Calculated properties

Hf2Ta3Al6 (Cmmm, orthorhombic), in the Ta3W2Al6 lattice / r²SCAN / calculated energy band gap: 0.00 eV
Fe2Pd5 (C2/c, monoclinic) / EV93 / density of states within about 0.4 eV of the Fermi energy: 0.797 states/eV per atom / spin polarization ratio near the Fermi energy: -62.11 % / largest on-site spin moment: 3.208 Bohr magnetons
Sc4SnAsTe2 (P2/m) / PBEsol / density of states within about 0.2 eV of the Fermi energy: 0.380 states/eV per atom / Voigt–Reuss–Hill shear modulus: 41.55 GPa / Hill Young's modulus EH: 104.6 GPa / VRH Poisson's ratio: 0.259 / longitudinal sound speed in the polycrystalline material: 4.785 km/s / polycrystalline transverse sound velocity: 2.728 km/s
Fe3Ni (P2/m, monoclinic), uniaxial [100] strain of +2% / PBEsol+SOC / density of states within about 0.2 eV of the Fermi energy: 0.980 states/eV per atom / largest on-site spin moment: 2.485 Bohr magnetons / largest magnitude of the atomic orbital moment μL: 0.050 Bohr magnetons